[r²SCAN] a-InGaZnO4 obtained at a quenching rate of 3 K ps⁻¹, Zn atom (bonded to 4 O; 3.21 Å from the defect) at an O vacancy (charge 0; the missing O was bonded to 1 Ga and 2 Zn; nearest metals Zn at 1.5 Å, Ga at 1.7 Å, Zn at 1.9 Å, Zn at 3.2 Å and Zn at 3.5 Å) (remark: such values missed their lab check; a learned potential made the glass): nuclear quadrupole coupling constant C_Q of ⁶⁷Zn = -29.2 MHz, ηQ = 0.65
[r2SCAN ΔSCF on r2SCAN+rVV10 geometries] clean CoSi2(111) surface with Si–Co–Si trilayer termination, surface Si atom (bonded to 3 Co and 2 Si, and to N of the adsorbate; 0.1 Å above the adsorbate-free surface's top heavy atom) beside intact adsorbed Sn(NMe2)4, adsorption density 0.91 nm⁻² (remark: its lab check passed, but had no case like this; partly dissociated, with a bond stretched by over 18%; at best metastable, as a reacted form is lower): Fermi-referenced Si 2p3/2 XPS binding energy calibrated to a single measured peak = 99.50 eV, binding energy offset of the silicon 2p3/2 photoemission peak from the substrate's own peak = 0.11 eV, initial-state part of BE(Si 2p3/2) − BE(substrate Si 2p3/2) = 0.09 eV, core-hole screening contribution to the Si 2p3/2 BE shift relative to the substrate signal = 0.02 eV